Calculated properties

Crystal & Space group & System & Method & Remark & Result \\
\hline
Au5PdZn6 & Immm & - & r²SCAN & - & Pd-4d N(E_F) per eV per Pd atom 0.17; Au-5d N(E_F) per eV per Au atom 0.057; Zn-3d N(E_F) per eV per Zn atom 0.005 \\
SrAg3Zn & P63/mmc & - & r²SCAN & - & ε″ (interband, 3 eV) 4.5; ε″ (interband, 5 eV) 3.4 \\
Zr2Cr4Fe3C3 & C2/c & - & r²SCAN & - & shortest Cr–C distance 1.94 Å; shortest Zr–C distance 2.30 Å; Fe–Fe nearest-neighbor distance 2.54 Å \\
Ni4Zn5Ga & C2/m & - & r²SCAN & - & ε_1 at 633 nm -9.2; dielectric loss factor ε″ at 633 nm wavelength 13 \\
Cu2NpS5Sr2 & C2/m & - & r²SCAN & - & E_form -1.69 eV per atom \\
K3Na2SnP3 & Cmce & - & r2SCAN+rVV10 shifted to the HSE06 gap & - & real part of the refractive index for E ∥ a at 589 nm 3.02; index of refraction along b at a wavelength of 589 nm 2.94; n_c(589 nm) 2.90 \\
CaCoN2Sr & C2/m & - & r²SCAN & - & energy above the ground-state hull 42 meV/atom; E_coh per atom 4.35 eV per atom; density ρ 4.17 g/cm^3 \\
Al2MgSc & Cmcm & - & r²SCAN & - & ε_1 at 633 nm 0.60; dielectric loss factor ε″ at 633 nm wavelength 26 \\
La8Co4Au & C2/m & - & r²SCAN & - & shortest La–Co distance 2.34 Å; shortest Co–Au distance 2.75 Å \\
BaGe3O9Ti & P-6c2 & - & HSE06 & - & theoretical minimum direct band gap 5.12 eV; theoretical E_g^SOC 5.01 eV \\
Sc8Ti & I4/mmm & - & r²SCAN & - & d ln M/d ln V 0.93; bulk modulus 55.7 GPa \\
CoMgSc & Cmcm & - & r²SCAN & - & ε_1 at 633 nm -5.7; dielectric loss factor ε″ at 633 nm wavelength 21 \\
CaMg3In4 & P4/mmm & - & r²SCAN & - & DOS at the Fermi level 0.35 per eV per atom \\
C4CoSc3 & Immm & - & r²SCAN & metallic, and in good metals electrons carry most of the heat & bulk-to-shear modulus ratio 1.39; v_l 8.88 km s⁻¹; transverse acoustic velocity 5.38 km s⁻¹; Debye-averaged speed of sound 5.95 km s⁻¹; T_D 795 K; κ_min 2.2 W/m·K \\
C8H10 & P21/c & - & r2SCAN+rVV10 shifted to the HSE06 gap & - & static refractive index n(0) 1.73; high-frequency relative permittivity 3.00; n at 589 nm 1.77; double refraction at long wavelengths 0.223; Δn(589 nm) 0.249; reciprocal dispersive power 27 \\
N2NpRb & C2/m & 237Np Mössbauer parameters & r²SCAN & - & neptunium isomer shift referenced to NpAl2 -19 mm/s \\
Ag10Ge3S11 & P-1 & - & r²SCAN & - & CBM effective mass 0.25 m_0 \\
C10H16N2O4 & P21/c & - & r2SCAN+rVV10 & - & theoretical minimum direct band gap 3.23 eV \\
MnCmTeO6 & C2/c & - & r2SCAN+U & - & DOS effective mass m_d* of the conduction band 3.8 m_0; effective density of states in the conduction band at room temperature 1.8e+20 per cm³; energy difference from the first conduction band to the next with the same spin 0.05 eV; effective mass (holes) 7.0 m_0; valence-band density-of-states effective mass 5.8 m_0; 300 K effective density of valence-band states N_V 3.5e+20 per cm³ \\
Hf2Ni3P3 & Pnma & - & r²SCAN & - & DOS at the Fermi level 0.43 per eV per atom \\
Gd3In5 & Cmcm & - & r²SCAN & - & electron occupation of the 5d subshell per gadolinium atom 2.2; band center ε_5d − E_F of occupied Gd states -1.78 eV; electron occupation of the 4f subshell per gadolinium atom 7.0; band center ε_4f − E_F of occupied Gd states -5.63 eV; electron occupation of the 5s subshell per indium atom 1.1; band center ε_5s − E_F of occupied In states -5.46 eV \\
NaMnZrS3 & Cmcm & - & r²SCAN & - & plasma frequency 2.10 eV; Fermi velocity v_F (rms) 3.82 ×10⁵ m/s; ρλ 45.1 ×10⁻¹⁶ Ω m²; lowest Drude plasma frequency 0.61 eV; maximum plasma energy ħω_p 2.91 eV; ρλ along the most favorable axis 24.2 ×10⁻¹⁶ Ω m² \\
Ca2ScIn3 & Cmmm & - & r²SCAN & - & cell volume per atom 26.1 Å3/atom \\
Sr2TiNbO6 & P4/mmm & - & r2SCAN+U & - & L* (CIELAB colour) 25; CIELAB a* (+ red, − green) -6; CIELAB b* -20; C* (CIELAB color) 21 \\